DFT results

Task: estimate the DFT (LDA) result for Fe2Ni3Zn [P4/mmm].
Answer: density of states N(E) averaged over approximately EF ± 0.4 eV 0.814 states/eV per atom, spin polarization near the Fermi level -19.44 % and highest spin magnetic moment among all atomic sites 2.477 Bohr magnetons

Task: estimate the r²SCAN+D3(BJ) result for Nb2W2S3Se4Te [Cm, monoclinic].
Answer: density of states N(E) averaged over approximately EF ± 0.4 eV 0.426 states/eV per atom and mixing enthalpy with respect to Cm W4S3Se4Te and Cm Nb4S3Se4Te 0.940 meV atom⁻¹

Task: estimate the DFT-PBE result for TaWMo2 [Fm-3m, cubic].
Answer: density of states N(E) averaged over approximately EF ± 0.4 eV 0.476 states/eV per atom

Q: What does optB88-vdW give for As_Sn (next to 2 Ge and 2 Sn) in ordered Sn0.5Ge0.25Si0.25 [Pmm2, orthorhombic] (12.5% As doping, +0.5% biaxial strain in the (001) plane ({001} in the parent tetragonal cell))?
A: The density of states N(E) averaged over approximately EF ± 0.4 eV is 0.174 states/eV per atom.

Task: estimate the DFT-PBE result for Zn_Al (site 4 of 5) in CdAl7 [P2/m, monoclinic] (Zn doping level: 3.57%).
Answer: density of states N(E) averaged over approximately EF ± 0.4 eV 0.412 states/eV per atom

Task: estimate the revTPSS result for Cd substituting for Al (next to 6 Al and 6 Mg) in MgAl2 [Cmcm] (1 in 24).
Answer: density of states N(E) averaged over approximately EF ± 0.4 eV 0.418 states/eV per atom

Task: estimate the DFT-PBE result for ZrMoN2 [P-6m2, hexagonal].
Answer: density of states N(E) averaged over approximately EF ± 0.4 eV 0.284 states/eV per atom

Q: What does DFT-PBE give for Cu3Pt [Pm-3m]?
A: The density of states N(E) averaged over approximately EF ± 0.4 eV is 0.412 states/eV per atom, the Drude plasma energy ħω_p averaged over directions is 6.491 eV, the ρ0λ averaged over transport directions is 9.116 10⁻¹⁶ Ω m² and the mixing energy relative to Pt and Cu in the Fm-3m structure is -135.7 meV atom⁻¹.

Task: estimate the DFT (r2SCAN) result for Ta_Zr (site 2 of 2) in ordered Zr1.5Ti0.5N [Amm2, orthorhombic] (1 of 12 replaced).
Answer: density of states N(E) averaged over approximately EF ± 0.4 eV 0.459 states/eV per atom

Q: What does DFT-PBE give for neutral Va_Fe in Lu2FeAl3 [R-3m, rhombohedral] (simulation box of 24 atoms)?
A: The density of states N(E) averaged over approximately EF ± 0.4 eV is 0.750 states/eV per atom, the spin polarization near the Fermi level is -16.22 %, the M_tot per cell is 4.56 Bohr magnetons and the highest spin magnetic moment among all atomic sites is 1.821 Bohr magnetons.

Task: estimate the DFT-PBEsol result for Ag.
Answer: density of states N(E) averaged over approximately EF ± 0.4 eV 0.303 states/eV per atom

Task: estimate the LAK result for Mn substituting for Fe in bcc Fe [Im-3m] (1 in 32).
Answer: density of states N(E) averaged over approximately EF ± 0.4 eV 0.592 states/eV per atom, spin polarization near the Fermi level -58.89 %, M_tot per cell 83.78 Bohr magnetons and highest spin magnetic moment among all atomic sites 3.133 Bohr magnetons

Task: estimate the DFT (LDA) result for TaW2SnSe3S5 [P3m1, trigonal].
Answer: density of states N(E) averaged over approximately EF ± 0.4 eV 0.327 states/eV per atom

Task: estimate the DFT (r2SCAN) result for Ge3Si2C [P3m1, trigonal].
Answer: density of states N(E) averaged over approximately EF ± 0.4 eV 0.112 states/eV per atom

Q: What does RPBE give for CsTiICl2 [P4/mmm]?
A: The density of states N(E) averaged over approximately EF ± 0.4 eV is 0.565 states/eV per atom, the spin polarization near the Fermi level is 99.75 % and the highest spin magnetic moment among all atomic sites is 1.638 Bohr magnetons.

Task: estimate the DFT-PBE result for Ba2ReGeO6 [P-3m1, trigonal].
Answer: density of states N(E) averaged over approximately EF ± 0.4 eV 0.172 states/eV per atom, spin polarization near the Fermi level 36.45 % and highest spin magnetic moment among all atomic sites 2.128 Bohr magnetons